Simulation summary

At the r2SCAN level, Os1 Pa2 Si2 (#71) shows a mean Bader basin volume V$_{Bader}$ of Pa of 20.7 Å^3, a mean Bader basin volume V$_{Bader}$ of Os of 21.4 Å^3 and a mean Bader basin volume V$_{Bader}$ of Si of 15.6 Å^3.